With r2SCAN meta-GGA, we obtain for Na₃LiNp₂S₆ in C2/m an energy above the convex hull of 0.0 meV per atom, a cohesive energy per atom of 4.34 eV/atom, a theoretical density of 4.57 g/cc and a heat of formation with spin-orbit effects included of -1.735 eV/atom.
Calculations on OsSbS in P21/c with r2SCAN meta-GGA yield an electron mass parallel to the b-axis of 0.93 m0, a me* at 7° from a of 1.5 m0 and an electron effective mass along a direction 7° from the reciprocal axis c* of 2.6 m0.
Calculations on RbMoCl₆ in Cm with r2SCAN+U+rVV10 yield a stiffness coefficient c11 of 25.4 GPa, a stiffness coefficient c12 of 8.1 GPa, a stiffness coefficient c13 of 7.3 GPa, a stiffness coefficient c22 of 15.2 GPa, a stiffness coefficient c23 of 13.1 GPa and a stiffness coefficient c33 of 24.4 GPa.
Calculations on Ti6Pt5Ga in C2/m with r2SCAN meta-GGA yield a bulk modulus B0 of 192 GPa.
With r2SCAN meta-GGA, we obtain for the Mössbauer hyperfine parameters of 121Sb in K₃LuSb₂O₆ in P3̄m1 a Sb isomer shift relative to InSb of 0.65 mm/s, a Sb quadrupole coupling constant of 13.88 mm/s, a zz component of the Sb electric-field-gradient tensor in its principal axis system of -31.7 ×10²¹ V/m² and an asymmetry parameter of the electric field gradient at Sb of 0.00.
With r2SCAN meta-GGA, we obtain for AgGa3Al in P63mc a V/N of 17 Å³/atom.
Calculations on SrRu₂GeP in I4mm with r2SCAN meta-GGA yield an unscreened plasma frequency of 3.95 eV, a root mean square (RMS) electron velocity on the Fermi surface of 5.08 ×10⁵ m/s, a bulk resistivity × electron mean free path of 16.6 ×10⁻¹⁶ Ω m², a lowest Drude plasma frequency of 3.62 eV, a maximum plasma frequency of 4.53 eV and a best-axis ρλ of 13.0 ×10⁻¹⁶ Ω m².
Calculations on Cs₂CuCl₄ in Pnma with r2SCAN+rVV10 yield a m*h,b of 0.72 m0 and an a-axis hole mass mh,a of 47 m0.
With HSE06 hybrid DFT, we obtain for CsCuScF6 in Imma a theoretical minimum direct band gap of 4.68 eV.
Calculations on BaPd₂BiSb in P2₁/m with r2SCAN+rVV10 yield a Bader volume averaged over Ba sites of 26.2 Å3, a Bader volume averaged over Pd sites of 22.5 Å3, a Bader volume averaged over Bi sites of 27.7 Å3 and a Bader volume averaged over Sb sites of 26.2 Å3.
Calculations on WMo₃ in P4/mmm with r2SCAN meta-GGA yield a G of 135 GPa, an elastic modulus of 349 GPa, a Poisson ratio (ν) of 0.30, a theoretical density of 12.5 g/cc, a B of 285 GPa and a universal anisotropy index (5G_V/GR + KV/KR − 6) of 0.18.
With r2SCAN meta-GGA, we obtain for La₄TiSn₈ in Pmm2 a net spin moment of 0.0 μB/atom.
Calculations on CsBiZnF₆ in P3̄1c with r2SCAN with spin–orbit coupling yield a valence-band spin-splitting energy of 0.00 meV, a linear spin-splitting coefficient for holes of 0.00 eV Å, a spin splitting ΔCB of 0.00 meV and a linear spin-splitting coefficient of the conduction band of 0.00 eV Å.
Calculations on Pd6Au2In in C2/m with r2SCAN meta-GGA yield an interband contribution to ε2 at 0.5 eV of 98, an interband contribution to ε2 at 0.75 eV of 60, an interband contribution to ε2 at 1 eV of 46, an interband contribution to ε2 at 1.25 eV of 33, an interband contribution to ε2 at 1.5 eV of 26 and an interband contribution to ε2 at 2 eV of 18.
With r2SCAN+rVV10, we obtain for Sn(IO₃)₄ in P1̄ a B/G ratio of 2.12, a longitudinal sound velocity vL of 3.63 km s⁻¹, a transverse wave speed cT of 1.96 km s⁻¹, a vm of 2.18 km s⁻¹, a Debye temperature TD of 261 K and a minimum lattice thermal conductivity of 0.68 W/mK.
Calculations on La₂CuSnO₆ in P2₁/m with r2SCAN+U yield an average net Bader charge per La atom of 2.16 e, an average net Bader charge per Cu atom of 1.15 e, an average net Bader charge per Sn atom of 2.55 e and an average net Bader charge per O atom of -1.34 e.
Calculations on KScIn2Cl6 in R-3 with r2SCAN meta-GGA yield a r2SCAN band gap without spin-orbit coupling of 3.24 eV.
With r2SCAN+rVV10, we obtain for RbNaBeI4 in P21/m a V/N of 37 Å³/atom.
With r2SCAN with spin–orbit coupling, we obtain for Li2(OH)I in Pnma a valence-band spin-splitting energy of 0.00 meV, a linear spin-splitting coefficient for holes of 0.00 eV Å, a spin splitting ΔCB of 0.00 meV and a linear spin-splitting coefficient of the conduction band of 0.00 eV Å.
With r2SCAN meta-GGA, we obtain for Ag4SnF10 in I4/m a spontaneous magnetization of 0.12 T and a spin polarization at EF of -100 %.
With HSE06 hybrid DFT, we obtain for YAgZnF₆ in P3̄1c a theoretical band gap of 4.6 eV.
Calculations on FrLiCdS₂ in I4̄m2 with r2SCAN+rVV10 yield a conduction-band effective mass parallel to the ab plane of 0.23 m0 and an electron mass parallel to the c-axis of 0.27 m0.
With r2SCAN+rVV10, we obtain for CuAl2(SeO3)4 in P21/c an energy above the convex hull of 5 meV per atom, a cohesive energy per atom of 4.48 eV/atom and a theoretical density of 4.19 g/cc.
Calculations on Hf₂Zn₂Sn in Cmmm with r2SCAN meta-GGA yield a V/N of 18 Å³/atom.